With rev-vdW-DF2, we obtain for F-precovered Ir(111) (11.6 F per nm²) with adsorbed CH3CH2I (1.03 nm² surface supercell) a shortest I-Ir distance (adsorbate I, surface Ir) of 2.73 angstrom, a longest carbon-hydrogen bond length in the adsorbate of 1.11 angstrom, a C–C bond distance in the adsorbate of 1.50 angstrom and an intramolecular C–I bond length of the adsorbed species of 2.27 angstrom.